Calculated properties

1. RuAl(110), Al/Ru-terminated: cyclo[C(CHCH$_{2}$)CHCHCHCH]* → cyclo[C(CHCH)CHCHCHCH]* + H*: rev-vdW-DF2 (remark: not checked against measurements) reaction energy with each species adsorbed separately -0.21 eV
2. otherwise clean germanium (001)-(2×1) surface, reaction SiHCl2* → SiCl2* + H* (decomposition of an adsorbed fragment; the group's H moves to a surface Ge atom that is bonded to its site, and its Si atom bonds to a surface Ge atom that is bonded to its site) at neighbouring atoms of two dimers in one row (Ge-SiHCl2 and Ge-H), 2.56 nm² cell: r2SCAN+rVV10 (remark: not checked against measurements; the reference surface relaxed to a lower form) energy of reaction 0.15 eV, reaction energy into the product at the optimal site identified -0.25 eV
3. reaction Cu(cyclo[CH2CH2CHCHCH2CHCHCH])* → Cu* + cyclo[CH2CH2CHCHCH2CHCHCH]* on Al/Cu-terminated η2-CuAl(001) (axes b < c < a): rev-vdW-DF2 (remark: this method puts whole depositions too far uphill) reaction energy with each species adsorbed separately -0.08 eV
4. CH$_{3}$C(CH$_{2}$)NH$_{2}$(ads) → CH$_{3}$C(CH)NH$_{2}$(ads) + H(ads) on Al/Cu-terminated θ-CuAl$_{2}$(101): optB88-vdW//rev-vdW-DF2 (remark: not checked against measurements) reaction energy with each species adsorbed separately -0.04 eV
5. conversion of Mo((CH$_{3}$)$_{3}$CN)2(NH$_{3}$)* to Mo((CH$_{3}$)$_{3}$CN)2(NH$_{2}$)* + H* on the Mo/N-terminated (001) facet of β-Mo$_{2}$N: optB88-vdW//rev-vdW-DF2 (remark: this method puts whole depositions too far uphill; the program warned about an electronic state) reaction energy with each species adsorbed separately -0.73 eV
6. amorphous TiO2, reaction Ti-O + CH3OH → Ti-OCH3 + H-O of one molecule with one Ti-O bond, at one 1.84 Å bond picked for a low transition state, with the attacked Ti bonded to 6 O, and the leaving O to 2 Ti at an angle of 101° to the bond: rev-vdW-DF2 on r2SCAN+rVV10 geometries (remark: the same calculation in r2SCAN+rVV10 missed its lab check on reaction energies; a learned potential made the glass; other bonds change too; the search is unsure in glasses with a metal; includes a lasting rearrangement of the glass) E(product) − E(empty glass) − E(free molecule) 0.32 eV
7. reaction Hf(N(CH3)2)3(NH2)(Cp)* → Hf(N(CH3)2)3(Cp)* + NH2* on Hf/N-terminated HfN(100): rev-vdW-DF2 (remark: this method puts whole depositions too far uphill) reaction energy with each species adsorbed separately 0.65 eV
8. NH$_{2}$(a) → NH(a) + H(a) on Ti$_{5}$Si$_{3}$(0001)-Si/Ti: rev-vdW-DF2 (remark: not checked against measurements; the program warned about an electronic state) reaction energy with each species adsorbed separately -1.80 eV
9. cyclo[CH(CH$_{3}$)CH$_{2}$CH$_{2}$CH$_{2}$CH$_{2}$]* → cyclo[C(CH$_{3}$)CH$_{2}$CH$_{2}$CH$_{2}$CH$_{2}$]* + H* on Rh(100): optB88-vdW//rev-vdW-DF2 (remark: not checked against measurements) reaction energy with each species adsorbed separately 0.07 eV
10. reaction Ti(N(CH3)2)3(Cp)* → Ti(N(CH3)2)3* + (Cp)* on Si/Ti-terminated C54-TiSi2(131) (axes a < b < c): rev-vdW-DF2 (remark: this method puts whole depositions too far uphill; an adsorbate's ring lies on the surface, and has nearly left its metal) reaction energy with each species adsorbed separately -2.75 eV
11. *SiIN(C(CH$_{3}$)(NCH$_{3}$))(CH$_{3}$) → *SiN(C(CH$_{3}$)(NCH$_{3}$))(CH$_{3}$) + *I on CoSi$_{2}$(110) (Co/Si-term.): optB88-vdW//rev-vdW-DF2 (remark: not checked against measurements) reaction energy with each species adsorbed separately -0.46 eV
12. InGaZnO$_{4}$ (amorphous), reaction Zn-O + CH3OH → Zn-OCH3 + H-O of one molecule with one Zn-O bond, at one 1.99 Å bond picked as typical, with the attacked Zn bonded to 5 O, and the leaving O to 3 Zn and 1 Ga at angles of 101°, 105° and 132° to the bond: rev-vdW-DF2 on r2SCAN+rVV10 geometries (remark: the same calculation in r2SCAN+rVV10 missed its lab check on reaction energies; a learned potential made the glass; other bonds change too; the search is unsure in glasses with a metal) E(product) − E(empty glass) − E(free molecule) 2.77 eV
13. the reaction AlH2(Cp)* → AlH2* + (Cp)* on Al-terminated D023-ZrAl3(110): r2SCAN+rVV10//rev-vdW-DF2 (remark: this method puts whole depositions too far uphill) reaction energy with each species adsorbed separately 0.46 eV
14. the reaction ZrCl4* + SiI3* → ZrCl3* + SiClI3* on Si-terminated ZrSi2(021) (axes c < a < b): rev-vdW-DF2 (remark: this method puts whole depositions too far uphill) reaction energy with each species adsorbed separately 0.92 eV
15. the reaction HCHO* → CH2* + O* on Mo(110) precovered with 3.6 PF3 per nm², 1.12 nm² cell: r2SCAN+rVV10//rev-vdW-DF2 (remark: not checked against measurements) reaction energy with each species adsorbed separately -1.55 eV
16. the reaction CH3N(CH3)CH2CH2* → N(CH3)2* + C2H4* on Al-terminated Ni2Al3(10-11): optB88-vdW//rev-vdW-DF2 (remark: not checked against measurements) reaction energy with each species adsorbed separately -0.88 eV
17. Y$_{2}$Si$_{2}$O$_{7}$ (amorphous), reaction Y-O + NH3 → Y-NH2 + H-O of one molecule with one Y-O bond, at one 2.37 Å bond picked as typical, with the attacked Y bonded to 7 O, and the leaving O to 1 Si and 2 Y at angles of 87° and 129° to the bond: PBE0-D3(BJ) on r2SCAN+rVV10 geometries (remark: the same calculation in r2SCAN+rVV10 missed its lab check on reaction energies; a learned potential made the glass; other bonds change too; the search is unsure in glasses with a metal; the attacked bond doesn't fully break) E(product) − E(empty glass) − E(free molecule) 1.88 eV
18. N(CH$_{3}$)$_{3}$ loss from AlH$_{2}$(N(CH$_{3}$)$_{3}$)* to give AlH$_{2}$* + N(CH$_{3}$)$_{3}$* on platinum (111): RPBE//rev-vdW-DF2 (remark: this method puts whole depositions too far uphill; a pose with a barely broken bond is lower; a bond is so stretched that an adsorbate may be little more than its pieces) reaction energy with each species adsorbed separately -2.31 eV
19. step CH$_{3}$CH$_{2}$OH* + Cl* → CH$_{3}$CH$_{2}$O* + HCl* on Ir(111) with a preadsorbed Cl coverage of 7.8 nm⁻², 1.03 nm² cell: optB88-vdW//rev-vdW-DF2 (remark: not checked against measurements; the layer rearranges into a higher form than its reference, and a lower one may exist; the search may have missed a lower arrangement of the layer) reaction energy with each species adsorbed separately 0.96 eV
20. pristine mixed-dimer-terminated InP(001)-2×4, reaction Si2H6(g) → SiH3* + SiH3* (dissociative adsorption; SiH3 goes to the P atom and SiH3 to the In atom) at the two atoms of one dimer (bare In and bare P), 2.77 nm² cell: r2SCAN+rVV10 (remark: not checked against measurements) reaction energy at the most stable site found, from separated reactants to product -1.15 eV
21. SiH$_{4}$* → SiH$_{3}$* + H*, Ni/Si-terminated NiSi(111), 1.3 iPr-amd nm⁻² precoverage, 1.54 nm² cell, iPr-amd: N,N'-diisopropylacetamidinate: r2SCAN+rVV10//rev-vdW-DF2 (remark: not checked against measurements; an adsorbed state may be short-lived) reaction energy with each species adsorbed separately -1.26 eV
22. 4H-SiC(000$\bar{1}$) with a single hydrogen atom chemisorbed on each first-layer C atom, etch step (*Si)CH3 + *Si-H → *Si-*Si + CH4(g) (CH4 leaving, with a neighbour's H; once the site has reacted with 2 H2), 0.98 nm² cell: rev-vdW-DF2//r2SCAN+rVV10 (remark: r2SCAN+rVV10 missed its lab check on desorption; may include the relief of strain in an etched pit; on the hexagonally stacked one of this polytype's two terraces; other bonds change too) reaction energy for infinitely separated products -0.93 eV, E$_{des}$ of the gaseous product 0.15 eV
23. Zr$_{2}$Al$_{2}$O$_{7}$ (amorphous), reaction Zr-O + HCl → Zr-Cl + H-O of one molecule with one Zr-O bond, lowest found in a search over such bonds: rev-vdW-DF2 on r2SCAN+rVV10 geometries (remark: the same calculation in r2SCAN+rVV10 missed its lab check on reaction energies; a learned potential made the glass; the search is unsure in glasses with a metal; the attacked bond doesn't fully break) E(product) − E(empty glass) − E(free molecule) 0.01 eV
24. a-SiOCN (11 at.% H, Si$_{40}$O$_{40}$N$_{18}$C$_{10}$H$_{14}$ supercell), reaction Si-O + HCl → Si-Cl + H-O of one molecule with one Si-O bond, at one 1.62 Å bond picked as typical, with the attacked Si bonded to 3 O and 1 N, and the leaving O to 2 Si at an angle of 120° to the bond: rev-vdW-DF2 on r2SCAN+rVV10 geometries (remark: the same calculation in r2SCAN+rVV10 missed its lab check on reaction energies; the glass is a bond-switching model; the attacked bond doesn't fully break) E(product) − E(empty glass) − E(free molecule) 1.45 eV